| compound | symmetry | system | functional | remark | result |
|---|---|---|---|---|---|
| Al2Cu | I4/mcm, #140 | random substitution of aluminum by molybdenum, defect-to-lattice-site ratio 11.9:100, corresponding to 18% of the aluminum positions | LDA on PBEsol geometries | a cell changed shape, which a film might not allow | DOS at E_F 0.42 states/(eV atom) |
| β-Si3N4(0001) with 6.0 OH/nm² and 6.0 NH/nm² | - | band of the symmetric Hf-Cl stretch of Cl bonded to Hf (one mode per cell) at the reacting site after the step O-H* + HfCl4 → O-HfCl3* + HCl, computational cell 1.5 nm² in area | r²SCAN+rVV10 | not checked against measurements; the product may have lower forms; less sure, as it couples to atoms that were held | IR intensity per cell with the field normal to the surface 7.8 km/mol |
| polar o-Hf0.5Zr0.5O2 with 6.25% of the cations replaced by Sr and 3.12% of the O sites left vacant as compensation | - | on a (001) polar-phase template at 0% epitaxial strain, in its own energetically favored orientation, one Hf15Zr15Sr2O62 quasirandom configuration | r²SCAN | not checked against measurements | film energy relative to the polar orthorhombic phase (Pca2_1) film 0.0 meV per formula unit |
| bare Mo(110) | - | band of the rock of CH3 bonded to three Mo (mixed with the Mo-C stretch of CH3 bonded to three Mo; the lower in wavenumber of 2 such; one mode per cell) at the reacting site after the step InMe3 → InMe2* + Me*, 1.1 nm² cell | rev-vdW-DF2 | not checked against measurements; the product may have lower forms | IR intensity per cell with the field normal to the surface 0.2 km/mol |